We ran r²SCAN on LiPuZrS$_{4}$ (Imma, #74) and found that its average volume per atom is 24.1 Å3/atom.

We ran r²SCAN on AgZn$_{2}$Al (R$\bar{3}$m, #166) and found that its zz component of the Al electric-field-gradient tensor in its principal axis system is -0.50 ×10²¹ V/m², its (V$_{xx}$ − V$_{yy}$)/V$_{zz}$ at the Al site is 0.00, its magnitude of e²qQ/h at the Al site is 1.79 MHz and its frequency of the uppermost Al NQR line is 0.537 MHz.

When Pb(NH3)2Cl2 (C2/m) is calculated with r2SCAN shifted to the HSE06 gap + SOC, the n$_{∞}$ is 1.77, the high-frequency dielectric constant is 3.15, the index of refraction at 589 nm is 1.83, the long-wavelength birefringence is 0.106, the double refraction for 589 nm light is 0.122 and the constringence is 21.

We ran r²SCAN on NbVNi14 (P4/mmm) and found that its N(E$_{F}$) is 0.86 per eV per atom.

We ran r²SCAN on Sc$_{2}$Pd$_{4}$CuSn (R$\bar{3}$m, #166) and found that its formation enthalpy is -0.75 eV per atom.

We ran r2SCAN shifted to the HSE06 gap + SOC on KTlPb2Cl6 (R3) and found that its threshold energy for direct absorption of 1 per micrometer is 3.04 eV, its theoretical absorption onset relative to the band gap is 0.01 eV, its threshold energy for direct absorption of 10 per micrometer is 3.71 eV, its α at 589 nm (direct transitions only) is 0.00 per μm and its ideal solar cell efficiency for a 0.5 μm thick absorber with direct absorption only is 3.9 %.

When Sc$_{5}$Ga$_{2}$Ge$_{2}$ (Cmce, #64) is calculated with r²SCAN, the number of 4s electrons per germanium atom in filled states is 1.5, the mean energy of the filled germanium 4s states measured from the Fermi level is -8.23 eV, the number of 4p electrons per germanium atom in filled states is 3.3 and the mean energy of the filled germanium 4p states measured from the Fermi level is -1.98 eV.

When Ca$_{2}$GdO$_{3}$ (P$\bar{3}$m1, #164) is calculated with r²SCAN, the largest sphere-integrated spin magnetic moment is 6.96 μB.

When Pd$_{5}$SnSi (P4/mmm, #123) is calculated with r²SCAN, the ħω_p is 3.48 eV, the root-mean-square Fermi velocity is 7.02 ×10⁵ m/s, the figure of merit ρ$_{0λ}$ is 29.9 ×10⁻¹⁶ Ω m², the smallest intraband plasma frequency is 3.38 eV, the largest intraband plasma frequency is 3.69 eV and the resistivity × MFP along the best axis is 26.0 ×10⁻¹⁶ Ω m².

We ran r2SCAN+rVV10 on BaCuAs (P63/mmc) and found that its reflectance at a wavelength of 450 nm is 38 %, its reflectance at a wavelength of 550 nm is 44 %, its reflectance at a wavelength of 633 nm is 45 % and its reflectance at a wavelength of 650 nm is 44 %.

When LiCe$_{2}$I$_{6}$ (P$\bar{1}$, #2) is calculated with r2SCAN+rVV10, the minimum Li–I interatomic distance is 3.01 Å and the minimum Ce–I interatomic distance is 3.07 Å.

We ran HSE06 on K$_{4}$Cr$_{3}$Cl$_{10}$ (I4/mmm, #139) and found that its max abs(m) in Cr atomic spheres is 3.60 μB.

When Rh3PdGe2 (Pmc21) is calculated with r²SCAN, the energy width ΔE of the hyperbolic window is 0.00 eV and the average interband ε₂ between 800 and 2500 nm is 46.

We ran r²SCAN on Mg3TiCo2 (Fd-3m) and found that its partial DOS of Ti 3d states at E$_{F}$ per eV and Ti atom is 0.70 and its partial DOS of Co 3d states at E$_{F}$ per eV and Co atom is 0.54.

When HgGa$_{2}$I$_{2}$ (R$\bar{3}$m, #166) is calculated with r2SCAN+rVV10, the theoretical minimum direct band gap with spin-orbit coupling is 1.44 eV.

We ran r²SCAN on Ti$_{3}$InO (Pm$\bar{3}$m, #221) and found that its minimum Ti–O interatomic distance is 2.10 Å and its minimum Ti–In interatomic distance is 2.97 Å.

We ran r²SCAN on PdPtB (Pmn2$_{1}$, #31) and found that its partial DOS of Pd 4d states at E$_{F}$ per eV and Pd atom is 0.15, its partial DOS of Pt 5d states at E$_{F}$ per eV and Pt atom is 0.17 and its partial DOS of B 2p states at E$_{F}$ per eV and B atom is 0.19.

When CaZn$_{2}$Al$_{4}$ (Cmmm, #65) is calculated with r²SCAN, the reflectance dip wavelength is 610 nm and the reflectivity at the dip wavelength is 70 %.

When RuRh$_{6}$Pt (P4/mmm, #123) is calculated with r²SCAN, the shear modulus G is 163 GPa, the elastic modulus is 411 GPa, the Poisson's ratio σ is 0.26, the ρ$_{calc}$ is 13.7 g/cm3, the bulk modulus is 288 GPa and the universal anisotropy is 0.25.

In experiments on Sb (amorphous, IV, explosive), the formation enthalpy is 2.54 kcal/mol (298 K, relative to crystalline Sb III). We ran r2SCAN+rVV10 on Sb (Pm$\bar{3}$m, #221) and found that its formation enthalpy is 0.05 eV per atom.

When Pu$_{2}$Cl$_{3}$F (C2/m, #12) is calculated with r2SCAN+U, the abs(m$_{spin}$) on Pu (SOC) is 4.90 μB.

We ran r²SCAN on FeIr (C2/m, #12) and found that its number of 3d electrons per iron atom in filled states is 6.5, its mean energy of the filled iron 3d states measured from the Fermi level is -3.53 eV, its number of 5d electrons per iridium atom in filled states is 8.0 and its mean energy of the filled iridium 5d states measured from the Fermi level is -3.78 eV.

We ran r²SCAN on Nb$_{3}$Be$_{2}$ (P4/mbm, #127) and found that its incompressibility is 170 GPa.

When Rb$_{3}$TaPoSe$_{3}$ (R3m, #160) is calculated with r2SCAN+rVV10, the average volume per atom is 37.3 Å3/atom.